Simulation summary

## ordered PbSe0.75Te0.25 in Cmmm
DFT-r2SCAN results
calculated band gap: 0.5 eV